compound; space group; case; method; remark; result
Sc2InN3; P-3m1; C_N center (next to 3 In and 3 Sc), on 1 of 12 sublattice sites; GGA-PBEsol; doubtful: it includes the strain energy of another functional's geometry; substitutional energy 3.70 eV
HfSSe; P3m1; sheet, 4 layers; PBE+D3(BJ); -; E_vac − E_VBM 5.67 eV
TaSiC2; P3m1; V substituting for Ta (site 1 of 3), 11.1% V; r²SCAN; -; electronic DOS in a window of about ±0.4 eV centered on the Fermi energy 0.275 states/eV per atom
NbWS4; Pmmn; atomically thin sheet, 1 ML; PBE+D3(BJ); -; "average nearest-neighbor distance 2.422 angstrom; vertical height h between the lowest and highest atoms 3.149 angstrom; lattice parameter a 3.243 angstrom; unit cell dimension b 5.629 angstrom"
ZrTiC; R3m; (11-20) surface, 8.0 Å film; GGA-PBEsol; -; "average nearest-neighbor distance 2.102 angstrom; separation of the film's two opposite outermost atomic planes 6.566 angstrom; separation of the closest pair of atoms 1.996 angstrom"
Co2Pd; P-3m1; (11-20) surface, 5.3 Å film; PET-OMat-S (machine-learned potential); -; surface energy σ 1.87 J m⁻²
Si3H; P-3m1; -; LDA; doubtful: the k-points may have missed a band edge, or a crossing of bands; theoretical band gap 0.72 eV
Al5InAs6; Cm; (010) surface, 18.3 Å film; GGA-PBE; -; electron affinity (EA) 4.32 eV